tetragonal RuO₂ in #136, B trapped at a vacancy of O, boron with 4 O in its first coordination shell by r2SCAN meta-GGA (remark: run without spin, though r2SCAN would give the crystal moments) → shortest B-O distance 1.48 Å, distance of B from the nearest ideal O site (an occupied one) 1.78 Å, distance of B from the nearest vacated O site 2.8 Å